PBE+D3(BJ) gives the (11-20) surface of InGaAlAs3 (P3m1) (8.2 Å film) an ionization potential of 5.08 eV.
WC gives the (001) surface of rock-salt PbTe (Fm-3m) (12.9 Å film) (remark: doubtful: the k-points may have missed a band edge, or a crossing of bands) an ionization potential of 4.63 eV. In experiments on PbTe (Fm-3m), the ionisation energy is 5 eV (sum of gap and electron affinity).